Simulation summary

compound, case, functional, result
reactant complex of the gas-phase ligand exchange Hf(N(CH3)2)4 + SiH2Cl2 → Hf(N(CH3)2)3Cl + SiH2ClN(CH3)2, spin-zero state, ωB97X-D3(BJ), Hf-N distance (bond that the reaction breaks) 2.35 Å; Hf-N Mayer bond order (bond that the reaction breaks) 0.38; Si-Cl distance (bond that the reaction breaks) 2.10 Å; Si-Cl Mayer bond order (bond that the reaction breaks) 1.02; Hf-Cl distance (bond that the reaction forms) 2.97 Å; Hf-Cl Mayer bond order (bond that the reaction forms) 0.23
the gas-phase ligand exchange Hf(N(CH3)2)4 + Zn(C2H5)2 → Hf(N(CH3)2)3(C2H5) + Zn(N(CH3)2)(C2H5), -, ωB97X-D3(BJ), Hf-N distance (reacting bond in the first reactant) 2.05 Å; Hf-N Mayer bond order (reacting bond in the first reactant) 1.04; Hirshfeld charge on the Hf in the first reactant 0.70 e; Zn-C distance (reacting bond in the second reactant) 1.96 Å; Zn-C Mayer bond order (reacting bond in the second reactant) 0.97; Hirshfeld charge on the Zn in the second reactant 0.48 e
transition state in the aqueous cleavage of the Hf-N bond of HfF3-NHHf(OH)3 (a cluster model of the oxidised surface of a nitride of Hf) by acid hydrolysis with H3O⁺, "3 further explicit waters, etchant at 1 mol/L, hydrolysis; at this point: Hf-N breaks", B3LYP-D4/C-PCM, Hf-N distance (bond to the leaving group) 3.497 Å; magnitude of the imaginary frequency 85 cm-1
second intermediate in the aqueous cleavage of the Hf-N bond of HfF3-NHHf(OH)3 (a cluster model of the oxidised surface of a nitride of Hf) by HF2⁻, "3 further explicit waters, etchant at 1 mol/L, a path on which the metal first binds the new group; at this point: with the bond whole and a new group other than water on the metal", B3LYP-D4/C-PCM, Hf-N distance (bond to the leaving group) 2.294 Å
the gas-phase protolysis Hf(N(CH3)2)3Cp + CH3OH → Hf(N(CH3)2)2(CH3O)Cp + HN(CH3)2, -, ωB97X-D3(BJ), Hf-N distance (reacting bond in the first reactant) 2.05 Å; Hf-N Mayer bond order (reacting bond in the first reactant) 1.04; Hirshfeld charge on the Hf in the first reactant 0.63 e; H-O distance (reacting bond in the second reactant) 0.96 Å; H-O Mayer bond order (reacting bond in the second reactant) 0.98